{"formula": "β-Ga2O3 (C2/m) with V on 4.17% of the Ga sites (1.6×10²¹ cm⁻³)", "case": "periodic array of neutral dopants, site beside 6 O, at the undoped r2SCAN lattice, site symmetry m, no spin-orbit coupling", "xc": "HSE06 on r2SCAN geometries", "remark": "not checked against measurements", "share of the conduction band edge on V [%]": 0.7, "spin splitting of the conduction band edge (minority minus majority) [eV]": 0.011}